Computed values

Al₂Ga₂P₃As (Pm); PBEsol (remark: doubtful); CBM effective mass: 0.30 m₀